With dielectric-dependent range-separated hybrid r²SCAN, we obtain for substrate-free 1L black phosphorus (phosphorene) with one adsorbed Cr atom a highest thermodynamically stable charge state of 1 e and a lowest thermodynamically stable charge state of -1 e.
Calculations on the (Al$_{Ga}$–Mn$_{Ga}$) defect complex in gallium mononitride (charge -1, spin 5/2, about C1 symmetry, nucleus: Ga with 4 N at 1.90 to 1.96 Å, 3.2 Å from the atom with the most spin) with DFT-HSE06 (remark: the isotropic part lacks core polarization) yield an A$_{iso}$(⁶⁹Ga) of 8.29 MHz and a dipolar hyperfine coupling T(⁶⁹Ga) (A∥ = A$_{iso}$ + 2T) of 0.56 MHz.
With DFT-r2SCAN, we obtain for substitutional Ru solute on the Pt site at a coherent (111) twin boundary in platinum in Fm$\bar{3}$m a ruthenium Bader net charge at the nearest site to the fault plane of 0.59 e, a nearest-neighbour distance of Ru at the site closest to the fault plane of 2.764 Å, a Bader charge of Ru far from the fault of 0.60 e, a nearest-neighbor distance of Ru far from the fault of 2.754 Å and a relaxation volume far from the fault of -1.0 Å^3.
With DFT-HSE06, we obtain for the Re$_{Ga}$ defect in ordered Ga$_{0.25}$Al$_{0.75}$P in P$\bar{4}$3m (atomically ordered alloy) (remark: spin-orbit coupling matters here, and is left out; less sure for a partly filled d or f shell; a charge may not be stable) a (+1/+2) defect level above the top of the valence band of 0.25 eV and a (+1/+2) defect level below the bottom of the conduction band of 2.05 eV.
With DD-PBE0 on HSE06 geometries, we obtain for the (Ba$_{Hf}$–Sn$_{Hf}$) defect complex in monoclinic hafnium(IV) oxide (charge -1, spin 1/2, about C1 symmetry, nucleus: O with 3 Hf at 2.05 to 2.11 Å, 2.61 Å from the atom with the most spin) a ¹⁷O isotropic hyperfine coupling constant of -7.78 MHz, an anisotropic ¹⁷O hyperfine coupling constant b (A∥ = a + 2b) of -4.74 MHz, a C$_Q$(¹⁷O) of -0.69 MHz and a Voronoi spin population of the atom of 0.026 electrons.
With DD-r²SCAN, we obtain for Ti on Hf's site next to interstitial H in HfSiO4 in I41/amd (in its lowest form at each charge) (remark: the pair may not be bound; the supercell may bias an open shell's anisotropy; not checked against measurements) a minimum principal component of the elastic dipole tensor, charge state -2, Fermi level at the valence band maximum (positive for expansion) of -3.1 eV, an elastic dipole tensor, middle principal component, q = -2, E$_F$ at VBM, positive if the defect expands the lattice of 4.1 eV and a maximum principal elastic dipole, charge -2, E$_F$ − E$_{VBM}$ = 0 (positive for expansion) of 14.2 eV.
Calculations on the reaction CHCHCCHCHCHCCH* + O* → CHCHCCHCHCHCC* + OH* on Rh(100) with RPBE//rev-vdW-DF2 (remark: not checked against measurements) yield an energy change of the surface reaction, each species adsorbed on its own of 0.10 eV.
With DFT-r2SCAN, we obtain for interstitial O near the interface of SiO$_2$ with the ±c faces of 4H-SiC (0.6 Å into the amorphous SiO2 from interface 2, the C face, (000-1), of 4H-SiC against SiO2, bonded to 1 C + 2 Si at charge +2, bonded to 2 Si at charge -2) (remark: one site in one model; the same calculation in HSE06 missed its lab check) a disproportionation energy U_eff for 2 D^q → D^(q+1) + D^(q−1), q = 0 of 3.65 eV and a disproportionation energy U_eff for 2 D^q → D^(q+1) + D^(q−1), q = -1 of -0.15 eV.